Computed values

compound  space group  functional  formation energy [eV/atom]
WIr$_{2}$In  P4/mmm  r2SCAN  -0.24